Calculated properties

r²SCAN+U run on Y2CoMnO6 in P21/c, at 600 K finished: a-axis lattice thermal conductivity = 3.3 W/m·K, b-axis lattice thermal conductivity = 3.3 W/m·K, κL along c = 3.4 W/m·K